At the HISS+SOC level, MgZnGe2O6 (No. 15) (remark: doubtful: it includes the strain energy of another functional's geometry) shows a mixing enthalpy with respect to C2/c MgGeO3 and C2/c ZnGeO3 of -3.679 meV/atom.